We ran DFT (PBEsol) on a sheet of HfZrSnSe6 (+4.5% biaxial strain in its plane) and found that its ionisation energy is 6.09 eV.

We ran PBE0@PBE on a freestanding sheet of GeBiSbTe4 (+3% biaxial strain in its plane) (remark: doubtful) and found that its ionisation energy is 5.39 eV.

When a freestanding sheet of YCl3 (yttrium(III) chloride) is calculated with WC, the ionisation energy is 8.34 eV.

When a freestanding sheet of SiP (silicon phosphide) (-1% biaxial strain in its plane) is calculated with LAK, the ionisation energy is 6.12 eV.

We ran rVV10 on a freestanding sheet of W2MoS6 (+0.5% biaxial strain in its plane) and found that its ionisation energy is 5.93 eV.

When a freestanding sheet of WSSe is calculated with DFT (PBE) (remark: doubtful), the ionisation energy is 5.76 eV.

When a freestanding sheet of ScTeCl (+2% uniaxial strain along a shortest lattice vector, other dimensions held) is calculated with DFT-LDA, the ionisation energy is 6.99 eV.

We ran PBEsol+D3(BJ) on a sheet of Bi2Sb2STe5 (remark: doubtful) and found that its ionisation energy is 5.24 eV.

We ran r2SCAN meta-GGA on a freestanding sheet of Sn2S3Se (remark: doubtful) and found that its ionisation energy is 6.54 eV.

We ran AM05 on a freestanding sheet of YSnSbS4 (on the lattice of ScSnSbS4) (remark: doubtful) and found that its ionisation energy is 5.39 eV.

We ran DFT (PBEsol) on a freestanding sheet of PbO (lead monoxide) (+1.5% biaxial strain in its plane) and found that its ionisation energy is 4.87 eV.

When a sheet of HgZnCl4 is calculated with HSE06@PBE, the ionisation energy is 8.32 eV.

We ran r2SCAN meta-GGA on a freestanding sheet of ZrSSe (remark: doubtful) and found that its ionisation energy is 6.21 eV.

When a freestanding sheet of MoS2 (molybdenum disulphide) is calculated with HSE06@PBE, the ionisation energy is 6.06 eV.

When a sheet of Hf2TiSnS8 (+3.2% biaxial strain in its plane) is calculated with HSE06 hybrid DFT, the ionisation energy is 7.12 eV.

We ran HSE06 hybrid DFT on a sheet of Zr3SSe5 and found that its ionisation energy is 6.18 eV.

When a sheet of Ga2Te2Se is calculated with HSE06 hybrid DFT, the ionisation energy is 5.05 eV.

We ran HSE06@PBE on a freestanding sheet of HfZrO4 (HZO) (+2% uniaxial strain in its plane, at right angles to a shortest lattice vector, other dimensions held) and found that its ionisation energy is 8.95 eV.

When a freestanding sheet of SnS (tin(II) sulfide) (on the lattice of SnSe) is calculated with HSE06@PBE, the ionisation energy is 5.39 eV.

When a freestanding sheet of InSbSeTe2 (on the lattice of BiSbSeTe2) is calculated with TPSS, the ionisation energy is 5.13 eV.

We ran DFT (PBE) on a freestanding sheet of SnO2 (stannic oxide) and found that its ionisation energy is 8.29 eV.

When a freestanding sheet of Hf3TiSe8 is calculated with rev-vdW-DF2, the ionisation energy is 5.57 eV.

When a sheet of Sb2SSeTe is calculated with r2SCAN+D3(BJ) (remark: doubtful), the ionisation energy is 5.07 eV.

We ran LAK on a freestanding sheet of SnGeSe2 (remark: doubtful: the k-points may have missed a band edge, or a crossing of bands) and found that its ionisation energy is 4.84 eV.